Calculated properties

| formula | system | theory | remark | nuclear quadrupole coupling constant C_Q of ⁶⁷Zn [MHz] | quadrupolar asymmetry parameter ηQ |
|---|---|---|---|---|---|
| gallium zinc oxide (amorphous, 1 Ga per 2 Zn) | Zn atom (bonded to 4 O; 2.44 Å from the defect) at interstitial H (charge -1; as H on metal; nearest metals Zn at 1.6 Å, Zn at 2.0 Å, Zn at 2.4 Å, Ga at 2.5 Å and Ga at 2.9 Å) | r²SCAN | such values missed their lab check; a learned potential made the glass; usually not the lowest form at this charge; includes a lasting rearrangement of the glass | 19.6 | 0.42 |